Formula	Case	Method	Remark	E_TS(covered) − E_TS(clean), both relative to the gas phase [eV]
dissociation of adsorbed CH₃CH₂OH into adsorbed CH₃CH₂O and H on Ru(0001) with 1.3 preadsorbed ethylbenzene molecules per nm²	1.59 nm² cell, PhEt: ethylbenzene	rev-vdW-DF2	this method missed its lab check on clean surfaces' barriers; the clean surface's cell may differ in width	0.10
reaction Mo(N(CH3)2)4* + O* → Mo(CH3NCH2)(N(CH3)2)3* + OH* on Mo(110) precovered with 9.1 O per nm²	simulation cell of 1.75 nm² in the surface plane	RPBE//rev-vdW-DF2	the clean surface's cell may differ in width	1.33